First-principles data

The point defect Rh_Fe in trigonal Ba3NbFe2O9 (P-3m1) (1 out of 4) was studied in WC (remark: doubtful: it includes the strain energy of another functional's geometry), where its substitution energy equals 1.38 eV. tetragonal Y2Rh4AlGe3 (P-4m2) was studied in DFT-LDA, where its density of states within about 0.4 eV of the Fermi level equals 0.571 states/eV per atom. Within GGA-PBEsol, the neutral point defect V_H in a sheet of H3OBr (35-atom simulation cell) (remark: doubtful) is found to have an electron affinity of 6.52 eV. Within AM05, a (11-20)-oriented surface of rhombohedral KScSeTe (R3m) (d_slab = 6.1 Å) (remark: doubtful: it includes the strain energy of another functional's geometry) is found to have a surface energy of 0.49 J/m².